DFT results

1. wurtzite AlN (P6<sub>3</sub>mc), Hf–Ti complex (HfAl–TiAl), charge 0, spin 1, about C1 symmetry, nucleus: Al with 4 N at 1.82 to 1.90 Å, 3.23 Å from the atom with the most spin: DD-PBE0 on HSE06 geometries quadrupole coupling constant C<sub>Q</sub>(²⁷Al) 3.06 MHz, spin density integrated over the atom's Voronoi cell 0.013 electrons